Computed values

* CoSi2 in Fm-3m, cubic, CaF2-type, under pure shear stress on (111) along [11-2]: r2SCAN meta-GGA separation of the neighboring silicon atoms pulled apart most when sheared to 0% strain 2.656 Å, separation of the neighboring silicon atoms pulled apart most when sheared to 1.4% strain 2.671 Å, separation of the neighboring silicon atoms pulled apart most when sheared to 3.5% strain 2.693 Å, separation of the neighboring silicon atoms pulled apart most when sheared to 7% strain 2.734 Å, separation of the neighboring silicon atoms pulled apart most when sheared to 10.5% strain 2.781 Å, separation of the neighboring silicon atoms pulled apart most when sheared to 14% strain 2.835 Å